First-principles data

Q: What does DFT-r2SCAN give for the WNiB2 (210) surface in P2_1/m (NSP calculation)?
A: The work function Φ is 5.0 eV.